Simulation summary

## TaMoNiAl (space group #216), uniaxial strain ∥ [001]: +0.75%
HSE06 results
calculated band gap Eg: 0.00 eV